Task: estimate the PBEsol+DMFT result for Heusler NbCo2Al (Fm-3m).
Answer: largest lasting moment of a d shell in the paramagnet 0.567 μB, largest instantaneous moment of a d shell 1.709 μB and mass enhancement of the quasiparticles 2.069

Q: What does PBEsol+DMFT give for Sr3NiO4 (R-3c)?
A: The largest lasting moment of a d shell in the paramagnet is 1.871 μB and the largest instantaneous moment of a d shell is 1.914 μB.